First-principles data

RbAlTe2 (I4/mcm), (100) slab | r²SCAN+rVV10 | γ_surf 0.31 J/m2
AgGaTe2 (I-42d) | DFT-r2SCAN | modulus of rigidity 18 GPa | Young's modulus E 47 GPa
Ti2O2N (C2/m) | DFT-r2SCAN | formation energy per atom -2.74 eV/atom
Ba2LaLuAl2O8 (P21) | DFT-r2SCAN | calculated E_gap 5.11 eV